Simulation summary

PdInSn in Ima2, orthorhombic was studied in r²SCAN+rVV10, where its volume equals 20.2 Å³/atom. Within DFT (LDA), strontium aluminum niobate (Sr₂AlNbO₆) in Fm-3m, cubic (+3% equibiaxial strain in (111)) is found to have a volume of 11.9 Å³/atom. Zn8AgAu in P2/m was studied in DFT (PBEsol), where its volume equals 14.8 Å³/atom. SnRuGe in F-43m, cubic was studied in AM05, where its volume equals 18.9 Å³/atom. Ba₂WAlO₆ in Fm-3m, cubic was studied in DFT (LDA), where its volume equals 12.1 Å³/atom. YRu in Pm-3m, cubic was studied in HSEsol+SOC, where its volume equals 18.8 Å³/atom. Ba₂LaSbO₆ in R-3, rhombohedral was studied in DFT (PBEsol), where its volume equals 15.9 Å³/atom. Within vdW-DF3-opt2, AuGeP2 in I-42d is found to have a volume of 21.0 Å³/atom. Fr₂PI₃Br₂ in Cm, monoclinic was studied in BEEF-vdW, where its volume equals 50.9 Å³/atom. Within DFT (LDA), LaScGeO₅ in C2/c, monoclinic is found to have a volume of 12.9 Å³/atom. inverse perovskite Sc₃AlC was studied in DFT (r2SCAN), where its volume equals 18.3 Å³/atom. Within AM05, Ga₂BiAs in P-4m2, tetragonal is found to have a volume of 27.2 Å³/atom.